With HSE, we obtain for a Si dangling bond with mixed back-bonding (two C, one N) near nitrided-SiO₂-covered 4H-SiC(112̄0) (0.7 Å into the 4H-SiC from interface 2) (remark: one site in one model; this method failed its lab check) an effective correlation energy U_eff at charge state 0 of 1.36 eV.
Calculations on an interstitial O2 molecule in amorphous InGaZnO4 (cooled at 270 K/ps) (at a site beside a void where it rests at charge 0 as a triplet O2 molecule, with O bonded to no metal, and O bonded to no metal) with HISS (remark: a learned potential made the glass; not checked against measurements, and a related check on crystals missed; one site in one model) yield an effective two-electron correlation energy (U_eff) of 0.90 eV.
Calculations on amorphous indium gallium oxide (In:Ga = 1:1 in atomic ratio) with interstitial oxygen (at a site where it rests at charge 0 as a peroxide ion, with O bonded to Ga at 1.95 Å, and O bonded to Ga at 1.92 Å, Ga at 1.96 Å) with HSE06 (relaxed in HSE06) (remark: a learned potential made the glass; not checked against measurements, and a related check on crystals missed; one site in one model) yield an effective two-electron correlation energy (U_eff) of -0.21 eV.
With HISS, we obtain for a peroxide-type STH defect (q = +2) in a-InGaZnO (In/Ga/Zn = 3/1/1) (on atoms within a few Å of an O site at the top of the valence band, originally bonded to Zn at 1.98 Å, Ga at 2.01 Å, In at 2.14 Å, In at 2.27 Å) (remark: a learned potential made the glass; not checked against measurements, and a related check on crystals missed; a single hole may be bound too weakly; one site in one model) an effective two-electron correlation energy (U_eff) of -1.10 eV.
Calculations on near-interface oxygen vacancy in a-Al₂O₃/a-InGaZn₄O₇ (layer: amorphous Al₂O₃, distance from interface 1: 4.1 Å, bonded atoms: 3 Al) with r²SCAN (remark: one site in one model; the defect moves or rebonds away from this site; not converged with the cell's size; a lower structure may be missing; the same calculation in HSE06 missed its lab check) yield an effective correlation energy U_eff at charge state +1 of -1.68 eV.
With HSE, we obtain for a Ga vacancy near the interface of Al2O3 on GaN(0001) (1.6 Å into the GaN from interface 2 (N-face (0001̄) GaN against Al₂O₃), site bonded to 4 N) (remark: one site in one model; the defect moves or rebonds away from this site; this method missed its lab check) an effective correlation energy U_eff at charge state +2 of 0.84 eV, an effective correlation energy U_eff at charge state +1 of -0.72 eV and an effective correlation energy U_eff at charge state 0 of 0.20 eV.
Calculations on amorphous indium zinc oxide (In:Zn = 2:1 in atomic ratio) with interstitial oxygen (at a site where it rests at charge 0 as a peroxide ion, with O bonded to Zn at 2.02 Å, In at 2.31 Å, and O bonded to In at 2.12 Å, Zn at 2.15 Å, Zn at 2.16 Å) with HSE (remark: a learned potential made the glass; not checked against measurements, and a related check on crystals missed; a single hole may be bound too weakly; one site in one model; a lower form of another sort isn't counted) yield an effective two-electron correlation energy (U_eff) of -1.07 eV.
With HISS, we obtain for a Si dangling bond (backed by two Si and one Ge, a model of the Pb1 centre) near the interface of SiO2 on Si0.75Ge0.25(001) strained to Si (1.0 Å into the Si0.75Ge0.25 from interface 1) (remark: one site in one model; the same calculation in HSE06 failed its lab check on Si and SiC) an effective correlation energy U_eff at charge state 0 of 1.16 eV.